According to HSEsol, Ti3MoGa2 (110) (P4/mmm, #123) (film thickness 6.8 Å) has a work function Φ of 4.65 eV. At the PBEsol+D3 level, a neutral missing Ga atom (site 1 of 2) in In5Ga2PSb6 (Cm, #8) (42-atom host supercell) shows a largest single-site spin moment (m_max) of 0.223 Bohr magnetons. At the AM05 level, a substitutional Cu impurity at the Co site in Co2AuS4 (I41/amd, #141) (site fraction 1/8) shows an average DOS within approximately ±0.4 eV of the Fermi level of 0.500 states/eV per atom. According to MACE-MPA-0 (machine-learned potential), a substitutional Zn impurity at the Cu site in AgCuHgGeS4 (I-4, #82) (site fraction 1/4) has a substitution energy of -0.61 eV.